* AcAgOSe (P4/nmm): hybrid DFT (HSE06) calculated band gap 1.95 eV
* chromium tin selenide Cr2SnSe5 (Fddd): r2SCAN+rVV10 formation energy -0.67 eV per atom
* bismuth niobium oxide BiNbO3 (P21): r2SCAN+rVV10 (remark: without spin-orbit coupling) calculated band gap 0.33 eV
* gold sulfide Au4S (Cmme): r2SCAN+rVV10 density ρ 12.98 g/cm³, energy relative to the most stable decomposition products 42 meV atom⁻¹, cohesive energy 3.66 eV per atom, electronic DOS g(E_F) 0.12 per eV per atom
* barium vanadium selenide BaVSe4 (R-3c): DFT (r2SCAN) density ρ 5.30 g/cm³, energy relative to the most stable decomposition products 6 meV atom⁻¹, cohesive energy 4.04 eV per atom
* GaCrVO4 (Imma): r2SCAN+U density ρ 5.42 g/cm³, energy relative to the most stable decomposition products 12 meV atom⁻¹
* CrIrO5 (C2), (11-1) surface: DFT (r2SCAN) γ_surf 0.99 J/m^2
* V-In-Sn compound V9InSn2 (P-3c1): DFT (r2SCAN) atomic volume 15.9 Å³/atom
* MnAl3N4 (Cm), (20-1) surface: DFT (r2SCAN) (remark: may be polar) γ_surf 2.28 J/m^2
* Gd2Co7-type La2Co7: DFT (r2SCAN) atomic volume 15.4 Å³/atom
* NiGa (P6/mmm): DFT (r2SCAN) density ρ 7.69 g/cm³, energy relative to the most stable decomposition products -2 meV atom⁻¹, cohesive energy 4.15 eV per atom, electronic DOS g(E_F) 0.37 per eV per atom
* BiSbF (P-1): r2SCAN+rVV10 formation energy -1.11 eV per atom
* cesium yttrium molybdenum oxide CsYMo2O8 (Pccm): r2SCAN+rVV10 atomic volume 15.7 Å³/atom
* niobium sulfide Nb2S (P4/nmm): DFT (r2SCAN) compression modulus 76 GPa
* K2TiAs2 (Ibam): DFT (r2SCAN) density ρ 2.92 g/cm³, energy relative to the most stable decomposition products -58 meV atom⁻¹, cohesive energy 3.25 eV per atom
* barium cobalt zinc arsenide BaCoZnAs2 (Imma), double counting: fixed, bands: r2scan, kelvin: 600: r2SCAN+DMFT at 600 K with a fixed double counting, paramagnetic calculated paramagnetic-phase band gap from dynamical mean-field theory 0.0 eV, maximum persistent local magnetic moment along one axis in the paramagnetic state (DMFT) 1.04 μ_B, largest DMFT instantaneous on-site magnetic moment (z component) 1.66 μ_B
* Re-Ru-Os-Ir compound ReRuOsIr (Amm2): derived from the RPA on the volume (on r2SCAN's orbitals) density calculated in the random-phase approximation 19.84 g/cm³
* wolframite-type scandium orthotantalate: DFT (r2SCAN) compression modulus 190 GPa
* Ge2N (P21/c): DFT (r2SCAN) density ρ 5.17 g/cm³, energy relative to the most stable decomposition products 86 meV atom⁻¹, cohesive energy 4.19 eV per atom
* Rh2PdPtIn2Sb2 (Pm): r2SCAN+rVV10 calculated band gap 0.00 eV
* platinum tin oxide PtSnO4 (Pmc21): DFT (r2SCAN) net magnetization 0.00 μ_B/atom
* strontium palladium silicide SrPdSi (P213), (201) surface plane: DFT (r2SCAN) workfunction 3.38 eV
* cobalt gallium niobium sulfide CoGaNbS4 (Pc): r2SCAN+rVV10 largest atom-resolved magnetic moment 2.11 μ_B, volume magnetization μ_0M 0.00 T, energy gain of the FM state over the most stable alternative spin configuration -111 meV per magnetic atom
* lithium iron oxide Li2FeO3 (C2/m): hybrid DFT (HSE06) formation energy -1.76 eV per atom